We ran GGA-PBEsol on tetragonal ThHfI8 in I-4m2 and found that its c13 is 15.14 GPa, its c33 is 38.75 GPa, its c44 is 13.47 GPa, its polycrystalline Poisson's ratio ν (Hill average) is 0.266, its isotropic aggregate VP is 2.928 km s⁻¹ and its transverse wave speed cT in a polycrystalline solid is 1.654 km s⁻¹.
We ran HSE06 on hexagonal ZnAgY in P-6m2 (same cell size and shape as YAgAl) and found that its density of states within about 0.4 eV of the Fermi energy is 0.575 states/eV per atom.
When MoSeTe in P-3m1 (on the lattice of ZrSeTe) is calculated with HISS, the magnetization M is 0.70 μB/atom.
We ran r²SCAN on Na2Mg2SbBi in P4mm and found that its lattice parameter a is 4.674 Å, its c-axis lattice parameter is 7.706 Å, its crystal density is 4.196 g/cm^3 and its average nearest-neighbor distance is 3.009 Å.
When orthorhombic Pt2YLa in Amm2 is calculated with GGA-PBEsol, the formation enthalpy is -1.15 eV/atom.
We ran HSE06 on monoclinic BiNbLu2O8 in C2 and found that its calculated direct band gap is 3.206 eV.
We ran OFR2 on RbAgCaH4 in I4mm and found that its electron band mass is 1.13 mₑ.
When orthorhombic GaInCr2O8 in Imm2 is calculated with r²SCAN, the formation enthalpy is -1.74 eV/atom.
We ran M06-SX on delafossite GaAgO2 in R-3m (under 2.5 GPa pressure) and found that its calculated electronic band gap is 2.49 eV. Measurements on GaAgO2 (α, delafossite, R-3m) at ambient pressure find a band gap of 2.38 eV.
We ran SevenNet-0 (machine-learned potential) on HgZn4Te5 in I-4m2 (at 2 GPa) (remark: without LO-TO splitting) and found that its highest phonon wavenumber at q = 0 (without LO–TO splitting) is 179 cm-1.
We ran LDA on cubic SnRhZr6 in Pm-3 and found that its formation enthalpy is -0.40 eV/atom.
When trigonal V3WS6Te2 in P3m1 is calculated with optB86b-vdW (remark: doubtful: it includes the strain energy of another functional's geometry), the formation enthalpy is -0.79 eV/atom.
We ran PET-OMAD-S (machine-learned potential) on AgCuPS4 in I-4 (remark: without LO-TO splitting) and found that its highest phonon wavenumber at q = 0 (without LO–TO splitting) is 515 cm-1.
When tetragonal Al3CoPt2 in P4/mmm is calculated with r²SCAN, the density of states within about 0.2 eV of the Fermi energy is 0.481 states/eV per atom.
When PtAu2Cu in Cmmm is calculated with MS2, the formation enthalpy is -0.02 eV/atom.
When akimotoite (MgSiO3) in R-3 is calculated with r²SCAN+D3(BJ) (remark: doubtful: two programs disagree under rev-vdW-DF2), the κph ∥ c at 300 K is 23.48 W m-1 K-1. As measured, MgSiO3 (enstatite, Pbca) has a thermal conductivity of 4.34 W/(m K) (293 K).
When tetragonal AgRuNb2 in P4/mmm (same cell size and shape as Nb2RuNi) is calculated with r²SCAN (remark: without LO-TO splitting), the highest phonon wavenumber at q = 0 (without LO–TO splitting) is 283 cm-1.
When tetragonal GaHf2Sb3 in P-4m2 (under 3 GPa pressure) is calculated with HSE06, the mean atomic volume is 21.4 Å³/atom.
When trigonal Ta5TiC6 in P-3m1 is calculated with PET-OMat-S (machine-learned potential), the bulk modulus B0 is 304 GPa.
When trigonal In3Ir2 in P-3m1 is calculated with MACE-MPA-0 (machine-learned potential), the Hill shear modulus is 47.22 GPa, the Young's modulus E in the Hill approximation is 125.1 GPa, the c11 is 172.6 GPa, the c12 is 89.10 GPa, the c13 is 83.44 GPa and the c33 is 217.3 GPa.
We ran HSE06 on rhombohedral Pb4BeSSe4 in R3m and found that its electron band mass is 0.70 mₑ.
When orthorhombic CdZnAt4 in P2221 ([010]–[001] shear strain: +1.8%) is calculated with HSE06, the average nearest-neighbor distance is 2.788 Å, the d_min(Cd–first shell) is 2.898 Å and the longest Cd bond length in the first coordination shell is 2.906 Å.
We ran HSE06 on hexagonal Ga2Rb2SiGe in P-6m2 and found that its softest optical mode frequency at q = 0 (negative if unstable) is 42.36 cm-1.
We ran r²SCAN on tetragonal NiYSi in P4/nmm and found that its formation enthalpy is -0.82 eV/atom.